DFT results

We ran r2SCAN+D3(BJ) on an isolated sheet of Cl<sub>6</sub>HgPt [C2/m, No. 12] (1 layer) and found that its calculated lowest direct band-gap energy E<sub>dir</sub> is 1.491 eV.